Formula; Symmetry; System; Functional; Result
Mg₃PSb; P3m1, #156; at 6 GPa; PBEsol; "lattice constant a 4.231 Å; lattice constant c 6.594 Å; density 3.666 g/cm³; mean distance to the nearest neighbour 2.624 Å; shortest distance from Sb to its first shell of neighbours 2.687 Å; longest distance from Sb to its first shell of neighbours 2.946 Å"
MoReS₄; -; ultrathin sheet; r2SCAN; "lattice constant a 5.480 Å; lattice constant b 6.408 Å; mean distance to the nearest neighbour 2.380 Å; height between the outermost atoms 3.220 Å; shortest distance from Mo to its first shell of neighbours 2.406 Å; longest distance from Mo to its first shell of neighbours 2.448 Å"